Computed values

With PBEsol ΔSCF on r2SCAN+rVV10 geometries, we obtain for a Cl atom (in Cl3Si; bonded to Si; Cl-Si 2.06 Å; one of 2 alike) of the adsorbed product of the step Si2Cl6 → SiCl3* + SiCl3* (SiCl3 = trichlorosilyl) on clean (110)-oriented InP surface (adsorbate coverage of 0.68 per nm²) (remark: not checked against measurements; the product may have lower forms) a Cl 2p3/2 binding energy shift relative to Cl bonded to Si in gas-phase Si2Cl6 of -2.10 eV.
Calculations on a Cl atom (bonded to 2 Zn of the surface) of reacted Cl2 (split into Cl (on Zn) and Cl (on O and Zn)) on hydroxyl-terminated wurtzite ZnO(0001) with bridging OH at a surface density of 5.6 nm⁻² (adsorbate coverage of 0.92 per nm²) with r2SCAN ΔSCF on r2SCAN+rVV10 geometries (remark: not checked against measurements; the slab has an unscreened polarization field; other products may be lower) yield a ΔBE(Cl 2p3/2) vs. Cl bonded to Cl in Cl2(g) of -6.47 eV, an initial-state contribution to the Cl 2p3/2 core-level shift relative to Cl bonded to Cl in gas-phase Cl2 of -4.15 eV and a final-state term of the Cl 2p3/2 CLS (ref. Cl bound to Cl in gas-phase Cl2) of -2.32 eV.
Calculations on a Cl atom (in Cl2HSi; bonded to Si) of reacted SiHCl3 (split into Cl2HSi (on N and Si) and Cl (on Si)) on clean β-Si3N4(0001) surface (adsorbate coverage of 0.67 per nm²) with HSE06 ΔSCF on r2SCAN+rVV10 geometries (remark: not checked against measurements; the surface is metastable, as it has a lower form; other products may be lower) yield a Cl 2p3/2 binding energy shift relative to Cl bonded to Si in gas-phase SiHCl3 of -0.55 eV.
Calculations on a Cl atom (bonded to Al of the surface) of reacted WCl6 (split into Cl5OW (with O from the slab, on Al) and Cl (on Al)) on bare α-Al2O3(0001) (coverage 0.73 per nm²) with r2SCAN ΔSCF on r2SCAN+rVV10 geometries (remark: not checked against measurements; other products may be lower) yield a Cl 2p3/2 binding energy shift relative to Cl bonded to W in gas-phase WCl6 of -1.80 eV, an initial-state contribution to the chlorine 2p3/2 chemical shift from chlorine bonded to tungsten in WCl6 vapour of -1.90 eV and a Cl 2p3/2 core-level shift minus its initial-state part, relative to Cl bonded to W in gas-phase WCl6 of 0.10 eV.
Calculations on a Cl atom (bonded to Hf; Cl-Hf 2.34 Å; one of 2 alike) of intact adsorbed HfCl4 on amorphous SiO2 with 2.1 OSiMe3 and 2.1 OH per nm² (coverage 0.69 per nm²) with r2SCAN ΔSCF on r2SCAN+rVV10 geometries (remark: not checked against measurements; one small patch, and a learned potential made the glass; the surface is metastable, as it has a lower form) yield a Cl 2p3/2 binding energy shift relative to Cl bonded to Hf in gas-phase HfCl4 of -2.49 eV, an initial-state contribution to the chlorine 2p3/2 chemical shift from chlorine bonded to hafnium in HfCl4 vapour of -1.66 eV and a Cl 2p3/2 core-level shift minus its initial-state part, relative to Cl bonded to Hf in gas-phase HfCl4 of -0.83 eV.
Calculations on a Cl atom (bonded to 2 F, and to O of the surface) of intact adsorbed ClF3 on F/a-HfO2 at 6.7 F atoms nm⁻² (adsorbate coverage of 0.84 per nm²) with HSE06 ΔSCF on r2SCAN+rVV10 geometries (remark: not checked against measurements; one small patch, and a learned potential made the glass; the surface is metastable, as it has a lower form; partly dissociated, with a bond stretched by over 18%; at best metastable, as a reacted form is lower; less sure, as electrons probably drifted into a level that the hole pulls down) yield a shift in Cl 2p3/2 core ionisation energy relative to chlorine attached to 3 F in ClF3 gas of -2.81 eV.
With r2SCAN ΔSCF on r2SCAN+rVV10 geometries, we obtain for a Cl atom (bonded to Nb) of intact adsorbed NbCl5 on pristine rhodium (111) substrate (adsorbate coverage of 1.01 per nm²) (remark: not checked against measurements; at best metastable, as a reacted form is lower; a charge-transfer final state, so the main line may lie higher) a ΔEB(Cl 2p3/2) + Φ(adsorbate-free surface), relative to the average over 5 Cl bonded to Nb in gaseous NbCl5 of -3.23 eV and a final-state (screening) part of the Cl 2p3/2 shift (relative to Cl bonded to Nb in gaseous NbCl5, a mean over 5 such atoms, after adding the adsorbate-free surface's work function) of -1.93 eV.
Calculations on a Cl atom (bonded to Si, and to Ti of the surface; Cl-Si 2.17 Å, Cl-surface Ti 2.71 Å) of intact adsorbed SiMeCl3 on clean (100)-oriented TiN surface (adsorbate coverage of 0.86 per nm²) with RPBE ΔSCF on r2SCAN+rVV10 geometries (remark: not checked against measurements; at best metastable, as a reacted form is lower) yield a core-level Cl 2p3/2 binding-energy shift (relative to Cl bonded to Si in gaseous SiMeCl3, after adding the adsorbate-free surface's work function) of -3.52 eV.
With RPBE ΔSCF on r2SCAN+rVV10 geometries, we obtain for a Cl atom (in Cl4Ta; bonded to Ta) of reacted TaCl5 (split into Cl4Ta (on Ir and O) and Cl (on Ir)) on Ir(111) surface with a 1/4 ML (2×2) oxygen overlayer in fcc hollow sites (adsorbate coverage of 0.98 per nm²) (remark: not checked against measurements; other products may be lower) a ΔEB(Cl 2p3/2) + Φ(adsorbate-free surface), relative to the average over 5 Cl bonded to Ta in gaseous TaCl5 of -2.37 eV.
Calculations on a Cl atom (bonded to Ge of the surface) of the adsorbed product of the step Ge-H* + BCl3 → Ge-Cl* + BHCl2 on Ge(100)-(2×1) with two H atoms per dimer, one at each end (adsorbate coverage of 0.78 per nm²) with PBEsol ΔSCF on r2SCAN+rVV10 geometries (remark: not checked against measurements; the product may have lower forms) yield a Cl 2p3/2 binding energy shift relative to Cl bonded to B in gas-phase BCl3 of -3.79 eV.
Calculations on a Cl atom (bonded to 2 Ga of the surface) of reacted HfCl4 (split into Cl3Hf (on Ga and O) and Cl (on Ga)) on clean β-Ga2O3(010) surface (adsorbate coverage of 0.73 per nm²) with r2SCAN ΔSCF on r2SCAN+rVV10 geometries (remark: not checked against measurements; the surface is metastable, as it has a lower form; other products may be lower) yield a Cl 2p3/2 binding energy shift relative to Cl bonded to Hf in gas-phase HfCl4 of -0.48 eV, an initial-state contribution to the chlorine 2p3/2 chemical shift from chlorine bonded to hafnium in HfCl4 vapour of 0.88 eV and a Cl 2p3/2 core-level shift minus its initial-state part, relative to Cl bonded to Hf in gas-phase HfCl4 of -1.36 eV.
With PBEsol ΔSCF on r2SCAN+rVV10 geometries, we obtain for a Cl atom (in Cl4Si2; bonded to Si; one of 4 alike) of the adsorbed product of the step O-H* + O-Si(SiCl3)Cl2* → (O)2Si(SiCl3)Cl* + HCl (earlier: Si2Cl6 binds at O-H and loses Cl as HCl; SiCl3 = trichlorosilyl) on dimerized Si(100) (2×1) fully covered by OH/H pairs, one per dimer, with the OH groups in line along one side of the row (adsorbate coverage of 0.85 per nm²) (remark: not checked against measurements; the surface is metastable, as it has a lower form; the product may have lower forms) a Cl 2p3/2 binding energy shift relative to Cl bonded to Si in gas-phase Si2Cl6 of -1.66 eV.
With r2SCAN ΔSCF on r2SCAN+rVV10 geometries, we obtain for a Cl atom (bonded to Si, and to Zr of the surface) of intact adsorbed SiH2Cl2 on bare (-111) surface of monoclinic ZrO2 (adsorbate coverage of 0.75 per nm²) (remark: not checked against measurements; at best metastable, as a reacted form is lower) a Cl 2p3/2 binding energy shift relative to Cl bonded to Si in gas-phase SiH2Cl2 of -2.02 eV, an initial-state contribution to the chlorine 2p3/2 chemical shift from chlorine bonded to silicon in SiH2Cl2 vapour of -0.28 eV and a Cl 2p3/2 core-level shift minus its initial-state part, relative to Cl bonded to Si in gas-phase SiH2Cl2 of -1.74 eV.
Calculations on a Cl atom (bonded to Al, and to Ga of the surface) of intact adsorbed AlMe2Cl on clean (110)-oriented GaAs surface (adsorbate coverage of 0.74 per nm²) with PBEsol ΔSCF on r2SCAN+rVV10 geometries (remark: not checked against measurements) yield a ΔBE Cl 2p3/2 vs. gaseous AlMe2Cl reference (Cl bonded to Al) of -1.37 eV.
With PBEsol ΔSCF on r2SCAN+rVV10 geometries, we obtain for a Cl atom (bonded to Al of the surface) of reacted Si2Cl6 (split into Cl4Si2 (on Al and N) and 2 × Cl (on Al)) on clean (10-10)-oriented AlN surface (adsorbate coverage of 1.08 per nm²) (remark: not checked against measurements; other products may be lower) a Cl 2p3/2 binding energy shift relative to Cl bonded to Si in gas-phase Si2Cl6 of -3.48 eV.
Calculations on a Cl atom (bonded to Si, and to Ti of the surface; one of 2 alike) of intact adsorbed SiCl2 on TiSi2(001) (Strukturbericht C54, clean surface) (adsorbate coverage of 0.64 per nm²) with RPBE ΔSCF on r2SCAN+rVV10 geometries (remark: not checked against measurements; the thin slab distorts; the surface is metastable, as it has a lower form; at best metastable, as a reacted form is lower) yield a Cl 2p3/2 binding energy shift relative to Cl bonded to Si in gas-phase SiCl2 (work function of the adsorbate-free surface added) of -2.90 eV.
With PBEsol ΔSCF on r2SCAN+rVV10 geometries, we obtain for a Cl atom (in AlCl2; bonded to Al, and to Ta of the surface) of the adsorbed product of the step AlCl3 → AlCl2* + Cl* on pristine tantalum (110) substrate (adsorbate coverage of 0.81 per nm²) (remark: not checked against measurements; the product may have lower forms) a Cl 2p3/2 binding energy shift relative to Cl bonded to Al in gas-phase AlCl3 (work function of the adsorbate-free surface added) of -2.56 eV.
With PBEsol ΔSCF on r2SCAN+rVV10 geometries, we obtain for a Cl atom (bonded to Al; accepting an H bond from O; one of 3 alike) of intact adsorbed AlCl3 on hydroxylated anatase TiO2(001), with 4.7 terminal OH per nm² (coverage 0.78 per nm²) (remark: not checked against measurements; the real surface's full reconstruction is left out) a Cl 2p3/2 binding energy shift relative to Cl bonded to Al in gas-phase AlCl3 of -2.05 eV.
With r2SCAN ΔSCF on r2SCAN+rVV10 geometries, we obtain for a Cl atom (bonded to 3 Mo of the surface; one of 2 alike) of reacted AlMeCl2 (split into CH3Al (on Mo) and 2 × Cl (on Mo)) on pristine molybdenum (110) substrate (adsorbate coverage of 0.89 per nm²) (remark: not checked against measurements; other products may be lower) a core-level Cl 2p3/2 binding-energy shift (relative to Cl bonded to Al in gaseous AlMeCl2, after adding the adsorbate-free surface's work function) of -1.80 eV, an initial-state part of the Cl 2p3/2 shift (relative to Cl bonded to Al in gaseous AlMeCl2, after adding the adsorbate-free surface's work function) of 1.56 eV and a final-state (screening) part of the Cl 2p3/2 shift (relative to Cl bonded to Al in gaseous AlMeCl2, after adding the adsorbate-free surface's work function) of -3.36 eV.
Calculations on a Cl atom (in Cl3Zr; bonded to Zr, and to La of the surface; accepting 2 H bonds from O; one of 2 alike) of the adsorbed product of the step O-H* + ZrCl4 → O-ZrCl3* + HCl on hydroxylated hexagonal La2O3(0001), with 10.0 OH per nm² (coverage 0.83 per nm²) with r2SCAN ΔSCF on r2SCAN+rVV10 geometries (remark: not checked against measurements; one of several forms of this termination; the surface is metastable, as it has a lower form; the product may have lower forms; a little less sure, as it converged slowly) yield a Cl 2p3/2 binding energy shift relative to Cl bonded to Zr in gas-phase ZrCl4 of -3.75 eV and a Cl 2p3/2 core-level shift minus its initial-state part, relative to Cl bonded to Zr in gas-phase ZrCl4 of -1.02 eV.
With PBEsol ΔSCF on r2SCAN+rVV10 geometries, we obtain for a Cl atom (in Cl4W; bonded to W, and to 2 Cu of the surface) of the adsorbed product of the step WCl5 → WCl4* + Cl* on pristine copper (111) substrate (adsorbate coverage of 1.14 per nm²) (remark: not checked against measurements; may be in another magnetic state; the product may have lower forms) a Cl 2p3/2 binding energy shift relative to Cl bonded to H in gas-phase HCl (work function of the adsorbate-free surface added) of -3.89 eV.
With PBEsol ΔSCF on r2SCAN+rVV10 geometries, we obtain for a Cl atom (bonded to Si and Co of the surface) of reacted WOCl4 (split into Cl2OW (on Co and Si), Cl (on Si) and Cl (on Co and Si)) on (111)-oriented CoSi2 with a bare surface ending in the atomic planes Si, Co, Si (adsorbate coverage of 0.91 per nm²) (remark: not checked against measurements; other products may be lower) a Cl 2p3/2 binding energy shift relative to Cl bonded to W in gas-phase WOCl4 (work function of the adsorbate-free surface added) of -2.03 eV.